DFT results

| Compound | Case | Method | Remark | Result |
|---|---|---|---|---|
| (11-28) twin boundary of WC-structured TaN | - | RPBE | not checked against measurements | work of separation 3.47 J/m² |
| Σ9 (114)[1-10] symmetric tilt grain boundary in CsCl-type RhAl | - | DFT (PBEsol) | not checked against measurements | work of separation 3.92 J/m² |
| hcp-Ru symmetric tilt GB, GB plane (33-65), tilt axis [1-100] | - | r2SCAN meta-GGA | not checked against measurements; the work of separation may be too high; may not be converged | work of separation 5.13 J/m² |
| symmetrical [1-10] tilt boundary on the (337) plane (Σ = 67) in f.c.c. iridium | - | RPBE | not checked against measurements; the work of separation may be too high; may not be converged | work of separation 3.89 J/m² |
| Σ29 symmetric tilt GB with boundary plane (423) and rotation axis [11-2] in face-centred cubic Al | - | r2SCAN meta-GGA | not checked against measurements | work of separation 1.51 J/m² |
| the fcc Cu(111) / 7.5 H atoms per nm² / fcc Cu(111) junction | listed from the bottom up, close-packed rows parallel, the two leads aligned | DFT (PBEsol) | the same calculation in r2SCAN missed its lab check; an idealized interface | work of separation (at the weakest cut) 2.46 J/m² |
| the Σ37 (743)[-111] symmetric tilt grain boundary in bcc W | - | DFT (PBEsol) | not checked against measurements; may depend on the cell's size | work of separation 5.76 J/m² |
| Σ31 (651)[-111] symmetric tilt grain boundary in diamond-cubic Si | - | DFT (PBEsol) | not checked against measurements; may depend on the cell's size | work of separation 2.61 J/m² |
| Σ11 (113)[1-10] symmetric tilt grain boundary in rock-salt HfN | - | DFT (PBEsol) | not checked against measurements | work of separation 2.92 J/m² |
| WSi2 (C11b), (104)[010] symmetric tilt grain boundary | - | DFT (PBEsol) | not checked against measurements; the cut leaves faces that lie above the crystal's plain ones | work of separation 4.06 J/m² |
| (102)[010] symmetric tilt grain boundary in θ-CuAl2 | - | DFT (PBEsol) | not checked against measurements | work of separation 2.43 J/m² |
| L12-Al3Sc(111)/F (11.5 nm⁻²)/L12-Al3Sc(111) stack | bottom to top, close-packed rows parallel, leads twinned | DFT (PBEsol) | the same calculation in r2SCAN missed its lab check; an idealized interface; the parted faces rebuild; a lower structure may exist | work of separation (at the weakest cut) 0.90 J/m² |
| [001] symmetric tilt GB Σ13(510) of bcc-Nb | - | RPBE | not checked against measurements | work of separation 3.29 J/m² |
| Σ43 (335)[1-10] symmetric tilt grain boundary in fcc Au | - | RPBE | not checked against measurements; a lower structure may exist; the work of separation may be too high; may not be converged | work of separation 0.92 J/m² |
| (133) twin interface in TiSi2 (C54 structure) | taking a as the shortest and c as the longest cell axis | DFT (PBEsol) | not checked against measurements | work of separation 3.94 J/m² |
| Σ27 (552)[1-10] symmetric tilt grain boundary in bcc Mo | - | r2SCAN meta-GGA | not checked against measurements | work of separation 4.24 J/m² |
| Σ3 (771)_1/(113)_2 ATGB (rotation axis [1-10]) in diamond-cubic Ge | - | DFT (PBEsol) | not checked against measurements; a lower structure may exist; may not be converged | work of separation 1.91 J/m² |
| the Σ75 (7-51)[11-2] symmetric tilt grain boundary in fluorite NiSi2 | - | RPBE | not checked against measurements; a lower structure may exist; the cut leaves faces that lie above the crystal's plain ones; may depend on the cell's size | work of separation 1.34 J/m² |
| twin boundary on (31-41) in hcp Re | - | DFT (PBEsol) | not checked against measurements | work of separation 5.56 J/m² |
| hcp-Os symmetric tilt GB, GB plane (10-16), tilt axis [1-210] | - | RPBE | not checked against measurements | work of separation 4.46 J/m² |
| the Σ83 (119)[1-10] symmetric tilt grain boundary in rock-salt TiN | - | DFT (PBEsol) | not checked against measurements | work of separation 1.59 J/m² |
| (111)[1-10] symmetrical tilt grain boundary in SnO2 with the rutile structure | - | HSE06 hybrid DFT | not checked against measurements | work of separation 2.87 J/m² |
| the CsCl-type RuAl(110) / 28.6 O atoms per nm² / CsCl-type RuAl(110) junction | listed from the bottom up, close-packed rows parallel | DFT (PBEsol) | the same calculation in r2SCAN missed its lab check; an idealized interface; the parted faces rebuild; a lower structure may exist | work of separation (at the weakest cut) 2.48 J/m² |
| hcp-Ti symmetric tilt GB, GB plane (20-21), tilt axis [1-210] | - | DFT (PBEsol) | not checked against measurements | work of separation 4.03 J/m² |
| MoSi2 (C11b), (203)[010] symmetric tilt grain boundary | - | r2SCAN meta-GGA | not checked against measurements | work of separation 3.23 J/m² |
| the Σ13 (510)[001] symmetric tilt grain boundary in fcc Rh | - | RPBE | not checked against measurements | work of separation 3.08 J/m² |
| Σ9 (221)[1-10] symmetric tilt grain boundary in rock-salt TaC | - | DFT (PBEsol) | not checked against measurements | work of separation 5.48 J/m² |
| Σ89 (994)[1-10] symmetric tilt grain boundary in bcc Ta | - | DFT (PBEsol) | not checked against measurements; may depend on the cell's size | work of separation 4.38 J/m² |
| Σ77 (645)[11-2] symmetric tilt grain boundary in CsCl-type IrAl | - | DFT (PBEsol) | not checked against measurements | work of separation 3.53 J/m² |
| Σ5 (210)[001] symmetric tilt grain boundary in rock-salt TiC | - | RPBE | not checked against measurements | work of separation 2.76 J/m² |
| hcp Ru(0001) / 15.9 O atoms per nm² / fcc Rh(111) junction | bottom-up, ≤ 0.3% lattice strain, aligned close-packed directions | r2SCAN meta-GGA | this method missed its lab check; an idealized interface; it has moments that may be an artifact | work of separation (at the weakest cut) 1.31 J/m² |